{"formula": "K₂O₆BrCl", "sg": "R3m, No. 160", "xc": "LDA", "remark": "doubtful: it includes the strain energy of another functional's geometry", "excess enthalpy over a mechanical mixture of R3m KO₃Br and R3m KO₃Cl [meV/atom]": 9.624}